First-principles data

Al2 Te6 Zn3 (space group R3)
functional: PBEsol
min. optical phonon freq. at Γ (imag. as negative): 41.03 1/cm
average ε∞: 8.584
polarization-averaged long-wavelength refractive index: 2.930
ne − no: 0.045

Ba1 In2 O4 (space group I4₁/amd)
functional: HISS+SOC
B0: 134 GPa

nickel trifluoride (NiF₃) (space group Pm-3m), lattice parameters set to TiF₃ values
functional: r2SCAN+rVV10
remark: doubtful
total magnetic moment per atom: 0.35 μ_B/atom

tantalum(IV) sulfide (TaS₂) (space group R-3m), strained +6.75% in shear between [11-20] and [1-100]
functional: r2SCAN+D3(BJ)
min. optical phonon freq. at Γ (imag. as negative): 218.8 1/cm